DFT results

| formula | symmetry | method | remark | average electron effective mass [m_0] |
|---|---|---|---|---|
| Pb3CdSeTe3 | Amm2 | r²SCAN | doubtful | 0.25 |